CuSn2 (I4/mcm)
functional: PET-OMAD-S (machine-learned potential)
cell volume per atom: 20.2 Å^3/atom

InGaS2 (Cm)
functional: rev-vdW-DF2
cell volume per atom: 22.2 Å^3/atom

Ge2BiGaTe5 (#8)
functional: r2SCAN
cell volume per atom: 32.0 Å^3/atom

In5CuBa (#123)
functional: HSE06
cell volume per atom: 26.8 Å^3/atom